First-principles data

An O monovacancy in FrSc(SeO₄)₂ (space group No. 147) (site 2d at 1/3 2/3 0.13) was studied in r2SCAN with HSE06 band edges (remark: further charges may be stable), where its number of unpaired electrons in the +2 charge state equals 0.00, its number of unpaired electrons in the +1 charge state equals 1 and its number of unpaired electrons in the 0 charge state equals 0.00.

Within r2SCAN meta-GGA, the (10-11) surface of CaPt5 (space group P6/mmm) (ending in half a plane of Pt over Pt and CaPt2) is found to have a surface relaxation Δz of the outer Pt atoms (relative to the slab center, outward positive) of -0.10 angstrom.

A complex of F on the O site and Ga on the In site in bixbyite indium oxide was studied in r2SCAN meta-GGA, where its lowest energy found at a separation of 4.78 Å relative to the nearest-neighbor pair (charge state +1) equals 0.31 eV and its lowest energy found at a separation of 4.98 Å relative to the nearest-neighbor pair (charge state +1) equals 0.24 eV.

Within r2SCAN+rVV10 with HSE06 band edges, a S monovacancy in W₃MoS₈ (space group No. 187) (site 2h at 1/3 2/3 0.44, in the growth that favours it most) is found to have a defect formation energy ΔHD,q (q = 0, EF = EV) of 1.77 eV and a defect formation energy ΔHD,q (q = -1, EF = EV) of 2.67 eV.

N on the O site in Ba₄Sn₃O₁₀ (space group No. 139) (site 4c at 0 0.5 0, in the growth that favours it most) was studied in r2SCAN with HSE06 band edges, where its energy of defect formation with the Fermi level at the gap centre equals 2.90 eV.

Within r2SCAN with HSE06 band edges, interstitial H in CuMg₂AlSe₄ (space group No. 121) is found to have a transition level (+/-) above Ev of 1.39 eV and a transition level (+/-) below Ec of 1.33 eV.

A complex of Cl on the S site and a Mo monovacancy in 2H-molybdenum disulfide (space group No. 194) was studied in HSE06 hybrid DFT, where its pair binding energy (isolated defects minus complex) for (Cl_S-V_Mo)[0] from Cl_S[+] + V_Mo[-] equals 1.72 eV, its pair binding energy (isolated defects minus complex) for (Cl_S-V_Mo)[-] from Cl_S[+] + V_Mo[2-] equals 2.17 eV and its pair binding energy (isolated defects minus complex) for (Cl_S-V_Mo)[2-] from Cl_S[0] + V_Mo[2-] equals 2.14 eV.

Within HSE06 hybrid DFT, Al on the Ge site in Cu₂HgGeSe₂S₂ (space group No. 5) is found to have an acceptor ionization energy (0/-) of 0.02 eV and an acceptor level (0/-) below Ec of 0.74 eV.

Within r2SCAN+rVV10 with HSE06 band edges, a Ba monovacancy in BaCuScTe₂Se (space group No. 63) (in the growth that favours it most) is found to have an energy of defect formation with the Fermi level at the gap centre of 0.47 eV.

a (100)-oriented CsCl-type GdCd surface (space group No. 221) (Cd-terminated, with Gd beneath) was studied in r2SCAN meta-GGA, where its work function Φ equals 3.83 eV.

a (100)-oriented CaGe₂O₅ surface (space group No. 2) (O-terminated, with Ca beneath) was studied in r2SCAN meta-GGA, where its occupied surface-state energy relative to the VBM equals 0.66 eV and its isotropic surface stress f (tensile positive) equals 2.0 N/m.

Within r2SCAN+rVV10 with HSE06 band edges, a Se monovacancy in MgCdTeSe (space group No. 160) (in the growth that favours it most) (remark: further charges may be stable) is found to have a defect formation energy ΔHD,q (q = +2, EF = EV) of 0.72 eV, a defect formation energy ΔHD,q (q = 0, EF = EV) of 1.77 eV, a defect formation energy ΔHD,q (q = -1, EF = EV) of 3.68 eV and a defect formation energy ΔHD,q (q = -2, EF = EV) of 5.98 eV.

a (110)-oriented CuHg₂GaTe₄ surface (space group No. 82) (Te-terminated, with HgGa beneath and, on the other side, Te-terminated, with CuHg beneath) was studied in r2SCAN+rVV10, where its mean surface energy γ equals 0.41 J m-2 and its average tensile surface stress (τ11 + τ22)/2 equals 0.3 N/m.

A Li monovacancy in K₂LiAlH₆ (space group No. 166) (in equilibrium with the phases into which the crystal would decompose) was studied in r2SCAN with HSE06 band edges (remark: further charges may be stable), where its defect formation energy ΔHD,q (q = +1, EF = EV) equals 0.01 eV and its defect formation energy ΔHD,q (q = -1, EF = EV) equals 3.20 eV.

a (111)-oriented Sr₃CaCu₄O₈ surface (space group No. 47) (SrO-terminated, with CuO, SrO, CuO and CaO beneath and, on the other side, CuO-terminated, with SrO, CuO and CaO beneath) was studied in r2SCAN meta-GGA, where its mean surface energy γ equals 1.14 J m-2, its occupied surface-state energy relative to the VBM equals 0.14 eV and its average tensile surface stress (τ11 + τ22)/2 equals 0.4 N/m.

Interstitial La in LaSeF (space group P63/mmc) (in the growth that favours it most) was studied in r2SCAN with HSE06 band edges (remark: further charges may be stable), where its defect formation energy ΔHD,q (q = +3, EF = EV) equals -1.69 eV.

Within r2SCAN meta-GGA, Ti on the Hf site in HZO (space group No. 7) (an ordered alloy) is found to have a donor level (+/0) above Ev of -0.06 eV, an acceptor ionization energy (0/-) of 3.30 eV and a double acceptor level (-/2-) above Ev of 4.23 eV.

Within r2SCAN+rVV10, La4P2Se (space group R-3m) is found to have a V/N of 30.4 A^3/atom.

The (0001) surface of Ba2InAlO5 (space group P63/mmc) (ending in BaO over Al, from the bulk band edges) was studied in HSE06 hybrid DFT, where its E_vac − E_CBM equals 1.98 eV.

Within r2SCAN with HSE06 band edges, Al on Zr's site in Hf3ZrO8 (space group I-42m) is found to have a transition level (+/-) above Ev of 1.37 eV and a transition level (+/-) below Ec of 4.78 eV.

Within r2SCAN meta-GGA, a dilute P solute in ZrTiN2 (space group P4/mmm) (remark: it replaces N; with a chemical potential of -2.92 eV for the replaced atom) is found to have a solution enthalpy referenced to the pure solute element of 0.05 eV.

a (0001)-oriented SmPdP surface (space group No. 194) (terminated by a half-occupied layer of Sm, with PdP beneath) was studied in r2SCAN meta-GGA, where its surface formation energy equals 1.54 J m-2.

The (001) surface of SrMgAu (space group Pnma) (ending in Sr over Au) was studied in r2SCAN meta-GGA, where its isotropic surface stress f (tensile positive) equals 0.5 N/m.

Within r2SCAN+rVV10 with HSE06 band edges, a W monovacancy in tungsten sulfoselenide (space group No. 187) (site 1d at 1/3 2/3 0.5, in the growth that favours it most) is found to have a defect formation energy ΔHD,q (q = +2, EF = EV) of 3.88 eV, a defect formation energy ΔHD,q (q = +1, EF = EV) of 3.36 eV, a defect formation energy ΔHD,q (q = 0, EF = EV) of 3.52 eV, a defect formation energy ΔHD,q (q = -1, EF = EV) of 4.30 eV, a defect formation energy ΔHD,q (q = -2, EF = EV) of 5.55 eV and a defect formation energy ΔHD,q (q = -3, EF = EV) of 7.38 eV.